First-principles data

When In2SeS in #164 is calculated with DFT (LDA), the ΔHf is -0.54 eV atom⁻¹.
We ran SevenNet-0 (machine-learned potential) on BAl2P2As in #156 and found that its ΔHf is -0.31 eV atom⁻¹.
When PtLuLiGe in #216 is calculated with DFT-r2SCAN, the ΔHf is -0.89 eV atom⁻¹.
We ran DFT (LDA) on Al5GaPBi2Sb3 in #8 (remark: doubtful: it includes the strain energy of another functional's geometry) and found that its ΔHf is -0.11 eV atom⁻¹.
We ran DFT-r2SCAN on Ga4In3P3Sb4 in #160 and found that its ΔHf is -0.21 eV atom⁻¹.
We ran PET-OMat-S+D3(BJ) (machine-learned potential) on Bi2Sb4SeTe8 in #156 and found that its ΔHf is -0.17 eV atom⁻¹.
When ZrSi5C6 in P-4m2 is calculated with DFT-PBEsol, the ΔHf is -0.13 eV atom⁻¹.
When Pb4Te3Se in #221 is calculated with rMS-RPBEl, the ΔHf is -0.38 eV atom⁻¹.
We ran DFT-PBEsol on Sn3CuNd in #107 (remark: not the ground state; doubtful: the run may have ended in a false, metastable or unconverged electronic or spin state) and found that its ΔHf is -0.35 eV atom⁻¹.
When Ga2In2Au7 in #12 is calculated with DFT-r2SCAN (remark: doubtful: it includes the strain energy of another functional's geometry), the ΔHf is -0.17 eV atom⁻¹.
When ZrAgF6 in Fm-3m is calculated with DFT-r2SCAN (remark: doubtful), the ΔHf is -2.93 eV atom⁻¹.
We ran MACE-MPA-0 (machine-learned potential) on In3AuPd in #10 and found that its ΔHf is -0.32 eV atom⁻¹.